Simulation summary

## fluorinated m-ZrO2(001) with 7.5 bridging F/nm², Si atom (in C3H9Si; bonded to 3 C, and to O of the surface) of reacted SiMe3Cl (split into C3H9Si (on O) and Cl (on Zr)), adsorbate coverage of 0.93 per nm²
PBEsol ΔSCF on r²SCAN+rVV10 geometries results
remark: its lab check passed, but had no case like this; other products may be lower
core-level Si 2p3/2 binding energy (from the vacuum level of the adsorbate-free surface, calibrated to one measured line): 106.17 eV